monoclinic LiWBr<sub>6</sub> (#12) by r2SCAN+U+rVV10 -> effective hole mass along a direction tilted 6° from the normal to the b–c plane 2.2 m₀, b-axis hole effective mass 3.3 m₀, effective hole mass along a direction tilted 6° from the c axis 7.5 m₀
rhombohedral CaB<sub>2</sub>S<sub>4</sub> (#148) by r2SCAN -> m<sub>h</sub>* (ab plane) 4.8 m₀, c-axis hole effective mass 1.6 m₀
trigonal CsLiSnBr<sub>6</sub> (#149) by r2SCAN+rVV10 -> m<sub>h</sub>* (ab plane) 2.9 m₀
tetragonal CsK<sub>2</sub>AgO (#123) by r2SCAN+rVV10 -> m<sub>h</sub>* (ab plane) 20 m₀, c-axis hole effective mass 0.40 m₀
trigonal Cs<sub>3</sub>Pr(PO<sub>4</sub>)<sub>2</sub> (#164) by r2SCAN -> m<sub>h</sub>* (ab plane) 11 m₀, c-axis hole effective mass 7.1 m₀
trigonal La<sub>2</sub>PH<sub>2</sub>I (#164) by r2SCAN -> m<sub>h</sub>* (ab plane) 0.32 m₀
monoclinic SrFeF<sub>5</sub> (#8) by r2SCAN+U -> hole eff. mass (14° from ab-plane normal) 22 m₀
monoclinic KCaFeBr<sub>5</sub> (#15) by r2SCAN+U+rVV10 -> hole effective mass along [10−1] 21 m₀, b-axis hole effective mass 27 m₀, hole mass 7° off [101] 41 m₀
monoclinic TlHgIBr<sub>2</sub> (#11) by r2SCAN+rVV10 -> c-axis hole effective mass 0.55 m₀, effective hole mass m<sub>h</sub> along the reciprocal axis a* 4.3 m₀, b-axis hole effective mass 6.2 m₀
monoclinic NaLiRhF<sub>5</sub> (#15) by r2SCAN -> c-axis hole effective mass 1.8 m₀
Ba2La2CoTe2O12 (R-3) by r2SCAN+U -> m<sub>h</sub>* (ab plane) 5.6 m₀
triclinic GaPO<sub>3</sub>S (#1) by r2SCAN -> effective hole mass along a direction tilted 15° from the c axis 2.8 m₀, hole mass 14° off [110] 4.2 m₀, hole mass 17° off [1−1−1] 28 m₀
monoclinic MnGaIrO<sub>6</sub> (#15) by r2SCAN+U -> hole mass 24° off [10−1] 0.88 m₀, b-axis hole effective mass 2.3 m₀, hole mass 4° off [101] 3.0 m₀
tetragonal Ca<sub>4</sub>SnS<sub>5</sub> (#79) by r2SCAN -> m<sub>h</sub>* (ab plane) 10 m₀, c-axis hole effective mass 0.12 m₀
monoclinic Cs<sub>6</sub>H<sub>3</sub>Br<sub>2</sub>Cl (#12) by r2SCAN+rVV10 -> b-axis hole effective mass 10 m₀, hole eff. mass (15° from ab-plane normal) 13 m₀, hole effective mass at 15° from the a axis 26 m₀
V2I3Br (C2/m) by r2SCAN+U+rVV10 -> b-axis hole effective mass 6.1 m₀, effective hole mass along a direction tilted 8° from the c axis 10 m₀, effective hole mass along a direction tilted 8° from the normal to the b–c plane 19 m₀